Relaxed structures from a DFT study of Bi on Si's site next to In on Si's site in Si (Fd-3m)

They can include metastable forms and reference structures, such as a clean host or a free molecule. Learned potentials proposed many of the starting structures, and made any amorphous part.

A periodic cell (BiInSi254), relaxed in HSE06:
256
Lattice="-10.8781 10.8781 10.8781 10.8781 -10.8781 10.8781 10.8781 10.8781 -10.8781" pbc="T T T"
Si 9.518 9.518 -9.517
Si 10.884 8.164 -8.159
Si 8.158 10.878 -8.16
Si 9.526 6.808 -6.8
Si 8.145 8.159 -5.455
Si 5.441 5.446 -5.436
Si 13.597 8.156 -5.439
Si 10.877 10.877 -5.441
Si 8.159 13.593 -5.439
Si 5.439 16.283 -5.406
Si 9.522 4.08 -4.078
Si 6.799 6.803 -4.078
Si 12.236 6.794 -4.084
Si 4.079 9.519 -4.079
Si 9.496 9.517 -4.104
Si 6.789 12.236 -4.087
Si 4.08 14.932 -4.057
Si 4.084 4.118 -4.041
Si 13.598 5.39 -2.768
Si 10.845 8.158 -2.754
Si 5.441 2.722 -2.712
Si 16.316 2.719 -2.72
Si 8.156 5.438 -2.721
Si 2.718 5.463 -2.696
Si 5.438 8.161 -2.718
Si 2.719 10.877 -2.719
Si 8.142 10.874 -2.737
Si 5.438 13.581 -2.706
Si 2.723 16.299 -2.703
Si 4.081 1.362 -1.356
Si 9.526 1.358 -1.35
Si 14.957 1.36 -1.36
Si 20.393 1.359 -1.356
Si 1.36 4.082 -1.356
Si 6.799 4.08 -1.355
Si 12.236 4.074 -1.364
Si 14.936 6.741 -1.418
Si 9.516 6.795 -1.363
Si 1.359 9.518 -1.36
Si 6.798 9.519 -1.36
Si 12.201 9.51 -1.408
Si 4.077 12.228 -1.351
Si 9.492 12.242 -1.385
Si 1.361 14.949 -1.35
Si 6.794 14.958 -1.36
Si 1.357 20.395 -1.356
Si 4.081 6.813 -1.346
Si 13.46 8.015 -0.144
Si -0.001 0 0.002
Si 10.884 -0.001 0.006
Si 16.311 0.002 0.006
Si 2.719 2.72 0.002
Si 8.145 2.703 0.001
Si 13.597 2.719 -0.002
Si 0 5.438 0.001
Si 5.438 5.44 0.002
Si 10.845 5.405 0
Si 2.717 8.164 0.006
Si 8.157 8.155 -0.003
Si 0 10.878 -0.002
Si 5.438 10.874 0.003
Si 10.839 10.869 -0.04
Si 2.72 13.591 0.006
Si 8.151 13.601 -0.002
Si 0.016 16.33 0.001
Si 4.079 -1.36 1.36
Si 9.518 -1.359 1.36
Si 14.957 -1.36 1.36
Si 1.372 1.348 1.36
Si 6.79 1.35 1.362
Si 12.241 1.36 1.361
Si 17.677 1.36 1.36
Si -1.327 4.046 1.358
Si 4.079 4.079 1.361
Si 9.496 4.054 1.359
Si 14.96 4.075 1.357
Si 1.359 6.798 1.36
Si 6.798 6.798 1.361
Si 12.201 6.751 1.351
Si -1.356 9.516 1.357
Si 4.079 9.518 1.36
Si 9.508 9.52 1.362
Si 1.359 12.235 1.361
Si 6.794 12.24 1.358
Si -1.335 14.979 1.359
Si 4.078 14.957 1.36
Si 1.369 17.685 1.362
Si 5.433 -2.714 2.722
Si 10.877 -2.718 2.719
Si 2.725 -0.006 2.721
Si 8.158 -0.001 2.72
Si 13.603 0.001 2.714
Si 0.02 2.699 2.72
Si 5.433 2.713 2.719
Si 10.877 2.717 2.718
Si 16.319 2.719 2.72
Si -2.671 5.39 2.719
Si 2.719 5.439 2.718
Si 8.142 5.421 2.716
Si 13.6 5.433 2.717
Si 10.839 8.118 2.711
Si 0 8.156 2.72
Si 5.438 8.161 2.715
Si -2.714 10.875 2.717
Si 2.718 10.872 2.714
Si 8.148 10.878 2.72
Si 0.002 13.598 2.718
Si 5.437 13.598 2.72
Si -2.702 16.333 2.716
Si 2.721 16.317 2.72
Si 4.079 -4.08 4.08
Si 9.515 -4.076 4.078
Si 14.959 -4.075 4.082
Si 1.363 -1.359 4.08
Si 6.799 -1.36 4.08
Si 12.25 -1.36 4.067
Si 17.669 -1.358 4.07
Si -1.357 1.357 4.078
Si 4.078 1.356 4.08
Si 9.521 1.358 4.077
Si 14.956 1.36 4.076
Si -4.075 4.074 4.081
Si 1.362 4.077 4.078
Si 6.789 4.071 4.078
Si 12.239 4.077 4.078
Si -1.355 6.794 4.081
Si 4.077 6.807 4.07
Si 9.492 6.774 4.084
Si 14.966 6.75 4.117
Si -4.031 9.51 4.117
Si 1.359 9.519 4.076
Si 6.794 9.517 4.082
Si -1.358 12.237 4.078
Si 4.079 12.226 4.067
Si 9.505 12.238 4.079
Si -4.055 14.983 4.084
Si 1.361 14.955 4.077
Si 12.083 9.396 4.234
Si 5.438 -5.44 5.439
Si 10.874 -5.434 5.443
Si 8.159 -2.719 5.439
Si 13.598 -2.718 5.44
Si 5.441 0 5.439
Si 10.898 0.001 5.419
Si 16.311 -0.001 5.433
Si 2.721 2.72 5.437
Si 8.159 2.719 5.434
Si 13.599 2.717 5.44
Si 0.005 5.438 5.439
Si 10.877 5.433 5.44
Si 5.438 5.452 5.423
Si 2.72 8.164 5.433
Si 8.151 8.156 5.442
Si 0.002 10.877 5.44
Si 5.437 10.878 5.44
Si -2.714 13.598 5.44
Si 2.719 13.577 5.419
Si 0 16.316 5.434
Si 13.606 8.118 5.478
Si -2.685 8.158 5.472
Si -5.399 10.869 5.478
Si 10.819 10.886 5.498
Si 9.516 -6.797 6.801
Si 6.795 -4.076 6.803
Si 12.239 -4.076 6.802
Si 4.082 -1.362 6.795
Si 9.551 -1.361 6.766
Si 1.361 1.359 6.797
Si 6.804 1.361 6.794
Si 12.241 1.358 6.796
Si -1.361 4.08 6.795
Si 4.08 4.101 6.774
Si 9.517 4.076 6.8
Si -4.076 6.795 6.801
Si 1.361 6.808 6.791
Si 6.794 6.798 6.8
Si 12.233 6.774 6.825
Si -6.801 9.52 6.809
Si -1.335 9.517 6.821
Si 4.078 9.519 6.799
Si 9.479 9.514 6.838
Si -4.054 12.242 6.825
Si 1.361 12.235 6.796
Si 6.795 12.237 6.802
Si 4.08 14.924 6.766
Si 8.207 -0.001 8.11
Si 5.439 2.752 8.124
Si 2.723 5.455 8.141
Si 10.874 -8.155 8.164
Si 8.155 -5.436 8.162
Si 5.435 -2.716 8.165
Si 10.878 -2.719 8.158
Si 2.722 -0.003 8.153
Si -0.001 2.72 8.153
Si 10.883 2.719 8.158
Si -2.718 5.438 8.161
Si 8.16 5.441 8.157
Si -5.436 8.155 8.16
Si 0.016 8.159 8.172
Si 5.437 8.159 8.16
Si 10.875 8.156 8.166
Si -8.159 10.878 8.169
Si -2.702 10.874 8.175
Si 2.721 10.878 8.159
Si 8.134 10.879 8.183
Si 0 13.593 8.158
Si 6.795 -6.795 9.522
Si 9.515 -4.076 9.522
Si 6.856 -1.339 9.461
Si 4.088 1.397 9.47
Si 9.523 1.361 9.513
Si 1.355 4.105 9.494
Si 6.802 4.081 9.515
Si -6.8 6.798 9.52
Si -1.361 6.803 9.518
Si 4.078 6.8 9.518
Si 9.517 6.798 9.523
Si -4.079 9.519 9.519
Si 1.369 9.52 9.527
Si 6.784 9.517 9.533
Si 5.582 0.138 10.735
Si 2.728 2.758 10.838
Si 8.159 -8.159 10.879
Si 5.435 -5.433 10.882
Si 8.152 -2.716 10.882
Si 8.193 2.752 10.878
Si -5.442 5.44 10.879
Si -0.003 5.446 10.876
Si 5.442 5.441 10.875
Si -8.155 8.161 10.879
Si -2.721 8.161 10.879
Si 2.723 8.159 10.881
Si 8.157 8.159 10.881
Si -5.442 10.874 10.879
In 4.322 -1.602 11.996
Si 1.206 1.513 12.116
Si 6.847 1.397 12.229
Si -1.399 4.118 12.233
Si 4.077 4.09 12.24
Si -4.094 6.813 12.236
Si 1.357 6.803 12.236
Si 6.799 6.8 12.239
Si 6.856 -4.137 12.259
Bi 2.707 0.01 13.609
Si -0.059 2.778 13.606
Si 5.479 2.758 13.589
Si 2.719 5.449 13.598
Si -2.744 5.463 13.599
Si 5.436 8.159 13.594
Si 5.583 -2.863 13.736
Si -4.083 4.082 14.957
Si 1.36 4.092 14.957
Si 4.201 1.513 15.111
Si -2.725 2.723 16.321
Si 2.711 2.778 16.376
Si 1.36 1.36 17.69

A periodic cell (BiInSi254), relaxed in DD-r2SCAN (8.5% exact exchange):
256
Lattice="-10.8755 10.8755 10.8755 10.8755 -10.8755 10.8755 10.8755 10.8755 -10.8755" pbc="T T T"
Si 9.515 9.516 -9.515
Si 10.88 8.163 -8.157
Si 9.522 6.807 -6.799
Si 8.143 8.158 -5.453
Si 5.439 5.445 -5.434
Si 16.311 5.437 -5.438
Si 13.593 8.155 -5.438
Si 10.873 10.874 -5.44
Si 8.156 13.59 -5.438
Si 5.437 16.28 -5.405
Si 9.519 4.079 -4.077
Si 6.796 6.802 -4.077
Si 12.232 6.792 -4.084
Si 4.077 9.517 -4.078
Si 9.493 9.515 -4.102
Si 6.787 12.233 -4.086
Si 4.078 14.93 -4.056
Si 4.082 4.117 -4.039
Si 13.594 5.39 -2.766
Si 10.842 8.157 -2.752
Si 5.439 2.722 -2.711
Si 16.311 2.719 -2.719
Si 8.153 5.436 -2.72
Si 2.717 5.462 -2.695
Si 5.436 8.159 -2.717
Si 2.717 10.874 -2.718
Si 8.139 10.872 -2.736
Si 5.436 13.579 -2.706
Si 2.721 16.296 -2.703
Si 4.079 1.362 -1.355
Si 14.952 1.36 -1.36
Si 20.387 1.359 -1.356
Si 1.359 4.082 -1.356
Si 6.796 4.079 -1.354
Si 12.232 4.073 -1.364
Si 14.932 6.74 -1.416
Si 9.513 6.794 -1.362
Si 1.358 9.516 -1.36
Si 6.795 9.517 -1.36
Si 12.197 9.507 -1.406
Si 4.075 12.226 -1.351
Si 9.489 12.239 -1.384
Si 6.791 14.955 -1.36
Si 4.077 17.672 -1.358
Si 1.356 20.39 -1.355
Si 9.522 1.358 -1.35
Si 4.079 6.811 -1.345
Si 1.36 14.946 -1.35
Si 13.458 8.015 -0.142
Si -0.002 0 0.002
Si 10.88 -0.001 0.006
Si 16.306 0.002 0.006
Si 2.718 2.72 0.002
Si 8.143 2.703 0.001
Si 13.593 2.718 -0.002
Si -0.001 5.437 0.001
Si 5.436 5.439 0.003
Si 10.842 5.404 0
Si 2.715 8.163 0.006
Si 8.153 8.153 -0.003
Si 5.436 10.871 0.003
Si 10.836 10.867 -0.04
Si 2.718 13.589 0.006
Si 8.148 13.598 -0.002
Si 0.015 16.326 0.001
Si 4.077 -1.359 1.36
Si 9.515 -1.359 1.36
Si 14.952 -1.359 1.36
Si 1.37 1.348 1.36
Si 6.788 1.35 1.362
Si 12.237 1.36 1.361
Si 17.672 1.36 1.36
Si -1.329 4.046 1.359
Si 4.077 4.078 1.361
Si 9.493 4.054 1.359
Si 14.955 4.075 1.357
Si 1.358 6.797 1.36
Si 6.795 6.797 1.36
Si 12.197 6.75 1.351
Si -1.357 9.514 1.357
Si 4.077 9.516 1.36
Si 9.505 9.518 1.362
Si 1.357 12.232 1.361
Si 6.792 12.237 1.358
Si -1.336 14.975 1.359
Si 4.076 14.954 1.36
Si 1.367 17.681 1.362
Si 5.43 -2.713 2.722
Si 10.874 -2.717 2.719
Si 2.723 -0.005 2.72
Si 8.155 -0.001 2.72
Si 13.598 0.001 2.714
Si 19.031 0 2.718
Si 0.019 2.699 2.72
Si 5.43 2.713 2.718
Si 10.874 2.717 2.718
Si 16.314 2.718 2.72
Si -2.672 5.39 2.718
Si 2.717 5.438 2.718
Si 8.139 5.42 2.716
Si 13.596 5.432 2.717
Si 10.836 8.117 2.711
Si -0.001 8.155 2.72
Si 5.436 8.16 2.715
Si -2.714 10.873 2.717
Si 2.716 10.87 2.714
Si 8.146 10.876 2.72
Si 0.001 13.595 2.718
Si 5.435 13.595 2.719
Si -2.703 16.329 2.716
Si 2.719 16.314 2.72
Si 4.077 -4.079 4.079
Si 9.512 -4.075 4.078
Si 14.954 -4.074 4.081
Si 1.361 -1.358 4.08
Si 6.797 -1.359 4.079
Si 12.245 -1.36 4.067
Si 17.663 -1.358 4.07
Si -1.358 1.357 4.077
Si 4.076 1.356 4.079
Si 9.517 1.358 4.076
Si 14.952 1.36 4.076
Si -4.075 4.073 4.08
Si 1.361 4.076 4.077
Si 6.787 4.071 4.077
Si 12.235 4.076 4.078
Si -1.355 6.792 4.08
Si 4.075 6.805 4.07
Si 9.489 6.772 4.083
Si 14.961 6.75 4.115
Si -4.033 9.507 4.115
Si 1.357 9.517 4.076
Si 6.792 9.515 4.081
Si -1.358 12.234 4.078
Si 4.077 12.223 4.067
Si 9.502 12.235 4.079
Si -4.054 14.98 4.083
Si 1.36 14.951 4.076
Si 12.08 9.394 4.233
Si 10.871 -5.432 5.442
Si 8.156 -2.718 5.438
Si 13.593 -2.717 5.439
Si 5.439 0.001 5.438
Si 10.894 0.001 5.418
Si 16.306 -0.001 5.432
Si 2.719 2.72 5.436
Si 8.156 2.719 5.433
Si 13.594 2.717 5.439
Si 0.004 5.437 5.438
Si 10.873 5.432 5.439
Si 5.436 5.451 5.422
Si 2.718 8.163 5.432
Si 8.148 8.155 5.441
Si 0.001 10.874 5.439
Si 5.435 10.876 5.439
Si -2.714 13.595 5.439
Si 2.717 13.575 5.418
Si 8.15 13.598 5.442
Si -0.001 16.313 5.433
Si 13.602 8.117 5.477
Si -2.686 8.157 5.47
Si -5.399 10.867 5.477
Si 10.816 10.883 5.496
Si 9.513 -6.795 6.8
Si 6.793 -4.075 6.8
Si 12.235 -4.075 6.801
Si 4.079 -1.362 6.794
Si 9.547 -1.36 6.766
Si 1.359 1.358 6.795
Si 6.801 1.361 6.792
Si 12.237 1.358 6.795
Si -1.362 4.079 6.794
Si 4.078 4.1 6.773
Si 9.514 4.075 6.798
Si -4.076 6.794 6.8
Si 1.36 6.807 6.79
Si 6.791 6.797 6.798
Si 12.229 6.772 6.824
Si -6.8 9.518 6.808
Si -1.336 9.515 6.819
Si 4.076 9.516 6.798
Si 9.476 9.512 6.836
Si -4.054 12.239 6.824
Si 1.36 12.232 6.795
Si 6.793 12.234 6.801
Si 4.078 14.922 6.766
Si 8.203 -0.001 8.109
Si 5.437 2.751 8.123
Si 2.721 5.454 8.14
Si 10.871 -8.153 8.162
Si 8.152 -5.435 8.16
Si 5.433 -2.716 8.162
Si 10.874 -2.718 8.156
Si 2.72 -0.002 8.151
Si -0.002 2.72 8.151
Si 10.879 2.719 8.156
Si -2.719 5.436 8.16
Si 8.157 5.44 8.156
Si -5.436 8.153 8.159
Si 0.015 8.158 8.17
Si 5.434 8.158 8.158
Si 10.871 8.155 8.164
Si -8.158 10.876 8.167
Si -2.703 10.872 8.173
Si 2.719 10.876 8.157
Si 8.132 10.877 8.181
Si -0.001 13.59 8.156
Si 6.793 -6.794 9.52
Si 9.512 -4.075 9.52
Si 6.853 -1.339 9.459
Si 4.086 1.396 9.469
Si 9.52 1.361 9.512
Si 1.354 4.105 9.491
Si 6.799 4.081 9.513
Si -1.361 6.802 9.516
Si 4.077 6.799 9.516
Si 9.514 6.797 9.521
Si -4.079 9.517 9.518
Si 1.367 9.518 9.524
Si 6.782 9.515 9.531
Si 5.579 0.136 10.734
Si 2.726 2.758 10.836
Si 8.156 -8.157 10.877
Si 5.433 -5.433 10.879
Si 8.151 -2.716 10.879
Si 10.875 0.001 10.874
Si 8.189 2.751 10.876
Si -5.441 5.439 10.877
Si -0.004 5.445 10.874
Si 5.44 5.44 10.873
Si -8.154 8.16 10.877
Si -2.722 8.159 10.877
Si 2.722 8.157 10.879
Si 8.154 8.158 10.878
Si -5.442 10.871 10.877
In 4.319 -1.602 11.993
Si 1.204 1.514 12.113
Si 6.843 1.396 12.226
Si -1.399 4.117 12.231
Si 4.075 4.089 12.237
Si -4.094 6.811 12.234
Si 1.356 6.801 12.234
Si 6.796 6.798 12.236
Si 6.853 -4.135 12.256
Bi 2.708 0.01 13.605
Si -0.06 2.777 13.603
Si 5.477 2.758 13.586
Si 2.717 5.448 13.595
Si -2.744 5.462 13.596
Si 5.434 8.157 13.591
Si 5.579 -2.861 13.73
Si -4.083 4.082 14.953
Si 1.358 4.091 14.954
Si 4.2 1.514 15.108
Si 2.71 2.777 16.372
Si 1.358 1.36 17.686

A periodic cell (BiInSi254), relaxed in r2SCAN:
256
Lattice="-10.8885 10.8885 10.8885 10.8885 -10.8885 10.8885 10.8885 10.8885 -10.8885" pbc="T T T"
Si 9.526 9.528 -9.526
Si 10.893 8.173 -8.167
Si 9.534 6.815 -6.807
Si 8.152 8.167 -5.46
Si 16.331 5.444 -5.444
Si 5.445 5.452 -5.441
Si 13.609 8.164 -5.444
Si 10.886 10.887 -5.446
Si 8.166 13.606 -5.444
Si 5.443 16.299 -5.412
Si 9.53 4.084 -4.082
Si 6.804 6.81 -4.082
Si 12.247 6.801 -4.088
Si 4.082 9.528 -4.083
Si 9.504 9.527 -4.107
Si 6.795 12.248 -4.091
Si 4.083 14.947 -4.061
Si 4.086 4.122 -4.044
Si 13.61 5.396 -2.77
Si 10.855 8.167 -2.755
Si 5.445 2.725 -2.714
Si 16.331 2.722 -2.722
Si 8.162 5.443 -2.723
Si 2.72 5.468 -2.698
Si 5.442 8.169 -2.72
Si 2.721 10.887 -2.722
Si 8.149 10.885 -2.74
Si 5.442 13.595 -2.709
Si 2.724 16.315 -2.705
Si 4.083 1.364 -1.357
Si 9.534 1.359 -1.351
Si 14.97 1.362 -1.361
Si 20.411 1.36 -1.357
Si 1.361 4.087 -1.357
Si 6.804 4.084 -1.356
Si 12.247 4.078 -1.365
Si 14.95 6.748 -1.418
Si 9.524 6.802 -1.364
Si 1.359 9.528 -1.361
Si 6.803 9.528 -1.361
Si 12.211 9.519 -1.408
Si 4.08 12.24 -1.353
Si 9.499 12.254 -1.386
Si 1.362 14.964 -1.351
Si 6.799 14.973 -1.361
Si 4.081 17.693 -1.359
Si 1.357 20.414 -1.357
Si 4.083 6.82 -1.347
Si 13.472 8.023 -0.143
Si -0.002 0 0.002
Si 10.893 -0.001 0.007
Si 16.325 0.002 0.006
Si 2.721 2.723 0.002
Si 8.152 2.706 0.001
Si 13.609 2.722 -0.002
Si -0.001 5.444 0.001
Si 5.442 5.446 0.003
Si 10.855 5.411 0
Si 2.719 8.173 0.006
Si 8.163 8.163 -0.003
Si 5.442 10.884 0.003
Si 10.848 10.881 -0.04
Si 2.722 13.605 0.007
Si 8.158 13.614 -0.002
Si 0.015 16.346 0.001
Si 4.082 -1.361 1.362
Si 9.526 -1.36 1.362
Si 14.97 -1.36 1.362
Si 1.372 1.349 1.361
Si 6.796 1.352 1.363
Si 12.251 1.362 1.363
Si 17.693 1.362 1.362
Si -1.33 4.051 1.36
Si 4.082 4.083 1.362
Si 9.504 4.059 1.36
Si 14.973 4.08 1.359
Si 1.359 6.805 1.362
Si 6.803 6.805 1.362
Si 12.211 6.758 1.353
Si -1.359 9.525 1.359
Si 4.081 9.528 1.362
Si 9.516 9.529 1.363
Si 1.359 12.246 1.363
Si 6.8 12.252 1.36
Si -1.338 14.994 1.36
Si 4.081 14.972 1.362
Si 1.369 17.702 1.363
Si 5.437 -2.716 2.725
Si 10.887 -2.72 2.722
Si 2.726 -0.005 2.724
Si 8.165 -0.001 2.723
Si 13.615 0.001 2.717
Si 19.053 0 2.721
Si 0.019 2.702 2.723
Si 5.437 2.716 2.722
Si 10.886 2.72 2.721
Si 16.334 2.722 2.723
Si -2.675 5.396 2.722
Si 2.721 5.445 2.721
Si 8.149 5.427 2.719
Si 13.612 5.439 2.72
Si 10.848 8.126 2.714
Si -0.001 8.164 2.723
Si 5.442 8.169 2.718
Si -2.718 10.886 2.72
Si 2.72 10.883 2.717
Si 8.155 10.889 2.723
Si 0.001 13.612 2.721
Si 5.441 13.611 2.722
Si -2.706 16.349 2.719
Si 2.722 16.333 2.723
Si 4.082 -4.084 4.084
Si 9.523 -4.08 4.083
Si 14.972 -4.079 4.086
Si 1.363 -1.36 4.084
Si 6.805 -1.361 4.084
Si 12.26 -1.361 4.072
Si 17.684 -1.359 4.074
Si -1.36 1.358 4.082
Si 4.081 1.358 4.084
Si 9.529 1.36 4.081
Si 14.969 1.362 4.08
Si -4.08 4.078 4.085
Si 1.363 4.081 4.082
Si 6.795 4.076 4.082
Si 12.249 4.081 4.083
Si -1.357 6.801 4.085
Si 4.08 6.814 4.074
Si 9.499 6.78 4.088
Si 14.979 6.758 4.121
Si -4.037 9.519 4.121
Si 1.359 9.529 4.08
Si 6.8 9.526 4.086
Si -1.36 12.249 4.083
Si 4.082 12.238 4.072
Si 9.513 12.25 4.084
Si -4.059 14.999 4.088
Si 1.361 14.969 4.081
Si 12.093 9.404 4.239
Si 10.884 -5.439 5.448
Si 8.166 -2.721 5.445
Si 13.609 -2.72 5.445
Si 5.445 0.001 5.444
Si 10.907 0.001 5.425
Si 16.325 -0.001 5.438
Si 2.722 2.723 5.442
Si 8.166 2.722 5.44
Si 13.611 2.72 5.445
Si 0.004 5.444 5.444
Si 10.886 5.438 5.446
Si 5.442 5.457 5.429
Si 2.722 8.173 5.439
Si 8.158 8.164 5.448
Si 0.001 10.887 5.445
Si 5.441 10.889 5.445
Si -2.717 13.612 5.446
Si 2.72 13.591 5.424
Si 8.16 13.614 5.448
Si -0.001 16.332 5.44
Si 13.617 8.126 5.484
Si -2.69 8.166 5.477
Si -5.405 10.881 5.484
Si 10.829 10.896 5.503
Si 9.524 -6.803 6.808
Si 6.801 -4.08 6.809
Si 12.249 -4.08 6.809
Si 4.084 -1.363 6.802
Si 9.559 -1.362 6.773
Si 1.361 1.36 6.803
Si 6.809 1.363 6.8
Si 12.251 1.36 6.803
Si -1.363 4.084 6.802
Si 4.083 4.105 6.781
Si 9.525 4.08 6.807
Si -4.081 6.802 6.808
Si 1.362 6.815 6.798
Si 6.799 6.805 6.807
Si 12.244 6.78 6.832
Si -6.809 9.529 6.816
Si -1.338 9.527 6.827
Si 4.081 9.528 6.806
Si 9.487 9.523 6.844
Si 1.361 12.247 6.803
Si 6.801 12.249 6.809
Si -4.059 12.254 6.832
Si 4.083 14.939 6.773
Si 8.214 -0.001 8.118
Si 5.443 2.755 8.133
Si 2.724 5.461 8.149
Si 10.884 -8.163 8.172
Si 8.162 -5.441 8.17
Si 5.44 -2.719 8.171
Si 10.887 -2.721 8.166
Si 2.723 -0.002 8.161
Si -0.002 2.723 8.161
Si 10.892 2.722 8.166
Si -2.722 5.443 8.169
Si 8.167 5.447 8.165
Si -5.442 8.163 8.169
Si 0.015 8.167 8.18
Si 5.441 8.168 8.168
Si 10.884 8.164 8.174
Si -8.168 10.889 8.177
Si -2.706 10.885 8.183
Si 2.722 10.889 8.167
Si 8.141 10.89 8.191
Si -0.001 13.606 8.166
Si 6.801 -6.802 9.531
Si 9.523 -4.08 9.531
Si 6.862 -1.341 9.47
Si 4.09 1.398 9.481
Si 9.532 1.363 9.523
Si 1.355 4.11 9.502
Si 6.807 4.086 9.525
Si -1.363 6.81 9.527
Si 4.081 6.807 9.527
Si 9.525 6.805 9.533
Si -4.084 9.528 9.529
Si 1.369 9.529 9.536
Si 6.79 9.526 9.542
Si 5.587 0.138 10.745
Si 2.729 2.761 10.849
Si 8.166 -8.166 10.89
Si 5.44 -5.439 10.892
Si 8.16 -2.719 10.892
Si 10.888 0.001 10.887
Si 8.199 2.755 10.889
Si -5.448 5.446 10.89
Si 5.446 5.446 10.886
Si -0.004 5.452 10.887
Si -8.163 8.169 10.89
Si -2.725 8.169 10.89
Si 2.725 8.167 10.892
Si 8.164 8.168 10.891
Si -5.448 10.884 10.89
In 4.331 -1.61 12.001
Si 1.204 1.516 12.126
Si 6.851 1.398 12.242
Si -1.401 4.122 12.245
Si -4.099 6.82 12.248
Si 1.357 6.81 12.248
Si 6.862 -4.141 12.27
Si 4.08 4.093 12.252
Si 6.805 6.807 12.251
Bi 2.715 0.006 13.617
Si -0.06 2.781 13.619
Si 5.483 2.761 13.603
Si -2.747 5.468 13.612
Si 2.72 5.454 13.611
Si 5.44 8.167 13.607
Si 5.587 -2.866 13.749
Si -4.088 4.087 14.971
Si 1.36 4.096 14.972
Si 4.206 1.516 15.127
Si 2.713 2.781 16.392
Si 1.36 1.361 17.707
